Q: What does HSE06-D3(BJ)//r2SCAN+rVV10 give for the reaction O-H* + Mo(C6H6)2 → O-Mo(C6H6)(C6H6·H)* on model native oxide of W: a-WO3, 4.1 OH nm⁻² (simulation cell cross-section 1.46 nm²) (remark: not checked against measurements; a structure isn't fully relaxed; its electronic state is in doubt; one patch of a glass that a learned potential made)?
A: The reaction energy from the separated reactants to the adsorbed products is -1.02 eV.

Q: What does optB88-vdW//rev-vdW-DF2 give for the reaction cyclo[C(CHCH)CHCHCHCHCH]* → cyclo[C(CHC)CHCHCHCHCH]* + H* on Ru(10-15) (remark: not checked against measurements)?
A: The energy of reaction with all species adsorbed separately is -0.43 eV.

Task: estimate the rev-vdW-DF2 result for SiClCH3* dissociation to SiCH3* + Cl* over the hexagonal MoSi2(10-11) surface with Si termination (remark: not checked against measurements).
Answer: energy of reaction with all species adsorbed separately -0.48 eV

Q: What does RPBE//rev-vdW-DF2 give for scission of surface-bound SiH3OH into surface-bound SiH3 and OH on Mo(321) (remark: not checked against measurements)?
A: The energy of reaction with all species adsorbed separately is -1.17 eV.

Q: What does optB88-vdW//rev-vdW-DF2 give for C2H4(a) → CH2CH(a) + H(a) on the Rh(111) facet (remark: not checked against measurements)?
A: The energy of reaction with all species adsorbed separately is 0.08 eV.

Q: What does ωB97M-V//r2SCAN+rVV10 give for the reaction CF3COOH → C2O2F3* + H* on amorphous Al2O3 with 7.2 OH per nm² (1.11 nm² cell) (remark: not checked against measurements; one patch of a glass that a learned potential made; the slab has a lower form)?
A: The reaction energy with the products still adsorbed and the surface annealed, referenced to the separated reactants is -1.77 eV.

Q: What does PBE0-D3(BJ) on r2SCAN+rVV10 geometries give for the reaction Si-O + H2O → Si-OH + H-O of one molecule with one Si-O bond in densified SiO2 glass (3-bond average, typical sites) (remark: the same calculation in r2SCAN+rVV10 missed its lab check on reaction energies; the glass is a bond-switching model; at some sites the attacked bond doesn't fully break)?
A: The energy of reaction from the separated gas molecule and glass, negative when energetically favored is 0.94 eV.

Q: What does rev-vdW-DF2//r2SCAN+rVV10 give for the reaction SiH2Cl* → SiH2* + Cl* (decomposition of an adsorbed fragment; the group's Cl moves to a surface Si atom that is three or more bonds from its site, and its Si atom bonds to a surface Si atom that is two bonds from its site) at the two atoms of one dimer (Ge-SiH2Cl and Ge-Cl) on otherwise uncovered silicon (001) surface with 2×1 periodicity (periodic surface cell, 2.36 nm²) (remark: not checked against measurements)?
A: The ΔEr (product at best site found) is -0.76 eV.

Q: What does HSE06-D3(BJ)//r2SCAN+rVV10 give for the reaction Mo(cht)(CO)3 → Mo(cht)(CO)2* + CO (Mo(cht)(CO)3 = tricarbonyl(cycloheptatriene)molybdenum) on AlN(0001) with three NH2 and one NH3 per four surface Al atoms (simulation cell cross-section 1.00 nm²) (remark: not checked against measurements; the polar slab has an unscreened field)?
A: The reaction energy from the separated reactants to the adsorbed products is 0.47 eV, the overall energy change of reaction from isolated reactants to isolated products is 0.69 eV and the byproduct desorption energy, E_des is 0.22 eV.

Task: estimate the RPBE//rev-vdW-DF2 result for CH3NH(a) → CH2NH(a) + H(a) on the Ir(111) facet (remark: not checked against measurements).
Answer: energy of reaction with all species adsorbed separately -0.14 eV

Q: What does rev-vdW-DF2//r2SCAN+rVV10 give for the reaction O-H* + HfCp2Cl2 → O-Hf(C5H5)Cl2* + CpH (HfCp2Cl2 = dichlorobis(cyclopentadienyl)hafnium) at a full inhibitor layer of (dimethylamino)trimethylsilane (bound by SiMe3(NMe2) + H* → SiC3H9* + C2H7N; 2.5 per nm²) on amorphous HfO2 with 6.7 OH per nm² (1.19 nm² cell) (remark: not checked against measurements; one patch of a glass that a learned potential made; other bonds change too)?
A: The reaction energy from the separated reactants to the adsorbed products is 1.38 eV and the overall energy change of reaction from isolated reactants to isolated products is 1.04 eV.

Task: estimate the r2SCAN+rVV10//rev-vdW-DF2 result for the surface reaction Al(CH3CH(CH2)CH3)F(ads) → AlF(ads) + CH3CH(CH2)CH3(ads) on Al-terminated γ-TiAl(110) (remark: this method puts whole depositions too far uphill; the slab's lower magnetic state isn't used).
Answer: energy of reaction with all species adsorbed separately 0.67 eV

Task: estimate the r2SCAN on r2SCAN+rVV10 geometries result for the reaction Si-C + H2O → Si-OH + H-C of one molecule with one Si-C bond in non-crystalline SiC hydrogenated to 42 at.% H (cell formula Si40C44H60) (lowest value found among bonds of this type) (remark: the same calculation in r2SCAN+rVV10 missed its lab check on reaction energies; the glass is a bond-switching model).
Answer: energy of reaction from the separated gas molecule and glass, negative when energetically favored -1.51 eV

Q: What does RPBE//rev-vdW-DF2 give for cleavage of hydrogen from surface-bound AlHI2, with AlI2 and H both staying adsorbed, on θ-CuAl2(001) terminated by aluminum (remark: this method puts whole depositions too far uphill)?
A: The energy of reaction with all species adsorbed separately is 0.04 eV.

Task: estimate the optB88-vdW//rev-vdW-DF2 result for the reaction SiH3SiH2* → SiH3* + SiH2* on Si-terminated TiSi(210) (axes b < c < a) (remark: not checked against measurements).
Answer: energy of reaction with all species adsorbed separately 0.29 eV

Task: estimate the optB88-vdW//rev-vdW-DF2 result for the reaction CH3CC* + O* → CH2CC* + OH* on the Cu(111) surface (remark: not checked against measurements).
Answer: energy of reaction with all species adsorbed separately 0.18 eV

Task: estimate the optB88-vdW//rev-vdW-DF2 result for the reaction Ru(dmbd)(CO)3* → Ru(CH3C(CH)C(CH2)CH3)(CO)3* + H* on Ru/Si-terminated CsCl-type RuSi(110) (dmbd: 2,3-dimethylbutadiene) (remark: this method puts whole depositions too far uphill).
Answer: energy of reaction with all species adsorbed separately -0.83 eV

Q: What does rev-vdW-DF2//r2SCAN+rVV10 give for the reaction MoO2Cl2 → MoO2Cl* + Cl* at a full inhibitor layer of benzotriazole (bound by benzotriazole → C6H4N3* + ½ H2; 5.0 per nm²) on bare TiN(100) (1.78 nm² cell) (remark: not checked against measurements)?
A: The reaction energy from the separated reactants to the adsorbed products is 0.90 eV.

Q: What does optB88-vdW//r2SCAN+rVV10 give for the reaction AsH3 → AsH2* + H* (opening one of the surface's Si-Si bonds) on Si(110), with one H on each top Si atom (1.25 nm² cell) (remark: not checked against measurements)?
A: The reaction energy from the separated reactants to the adsorbed products is 0.02 eV.

Q: What does r2SCAN+rVV10//rev-vdW-DF2 give for the surface reaction Ta(NH)F5* → TaF5* + NH* on the N termination of ε-phase TaN(10-11) (remark: this method puts whole depositions too far uphill)?
A: The energy of reaction with all species adsorbed separately is -0.48 eV.

Q: What does rev-vdW-DF2 give for the reaction Co(C2H5)Cl* → CoCl* + C2H5* on Co(0001) (remark: this method puts whole depositions too far uphill)?
A: The energy of reaction with all species adsorbed separately is 0.18 eV.

Task: estimate the rev-vdW-DF2//r2SCAN+rVV10 result for the reaction SiH4 → SiH3* + H* on buckled-dimer p(2×2) phase of the clean (100) face of germanium (simulation cell cross-section 1.28 nm²) (remark: not checked against measurements).
Answer: reaction energy from the separated reactants to the adsorbed products -1.17 eV

Task: estimate the r2SCAN+rVV10 result for the etch step *WO2Cl + *Cl → WO2Cl2(g) (the W is an adatom, and takes Cl from the terrace) on W(110) with 3.5 Cl per nm² on its terrace (1.13 nm² cell) (remark: not checked against measurements).
Answer: E_rxn to the isolated products 5.21 eV, reaction energy with the products still adsorbed 0.42 eV and reaction energy of the product desorption step 4.79 eV